Computed values

Σ5 (210)[001] symmetric tilt grain boundary in fluorite CoSi2 / PBEsol + Landauer transport (remark: the same calculation in r2SCAN missed its lab check on pure metals' clean boundaries; a lower structure may exist; its magnetic state is unsure) / spin-up RA product: 9.41 fΩ m² / specific resistance, ↓ spin channel only: 10.1 fΩ m²
wurtzite AlN with Ca on 16.7% of the cation sites and Si on 16.7% of the cation sites, (0001) film at -1% biaxial strain, one quasi-random Al32Ca8Si8N48 cell / r²SCAN (remark: not checked against measurements) / basal-plane static dielectric constant at fixed strain: 8.92 / low-frequency dielectric constant for E ∥ c, clamped cell: 11.58
an isolated pair of neutral N and O atoms, lowest electronic state found / scalar-relativistic r2SCAN / relative energy E$_{rel}$ of the second-lowest vs. the lowest electronic configuration found at 0.05 Å: 0.02 eV / relative energy E$_{rel}$ of the second-lowest vs. the lowest electronic configuration found at 0.1 Å: 0.70 eV / relative energy E$_{rel}$ of the second-lowest vs. the lowest electronic configuration found at 0.125 Å: 0.13 eV / relative energy E$_{rel}$ of the second-lowest vs. the lowest electronic configuration found at 0.15 Å: 0.25 eV / relative energy E$_{rel}$ of the second-lowest vs. the lowest electronic configuration found at 0.2 Å: 0.70 eV / relative energy E$_{rel}$ of the second-lowest vs. the lowest electronic configuration found at 0.25 Å: 0.91 eV
Zr$_2$Ni$_2$In (P4/mbm), r2SCAN-relaxed structure / r2SCAN+SOC / Fermi velocity averaged over the Fermi surface: 4.04 ×10⁵ m/s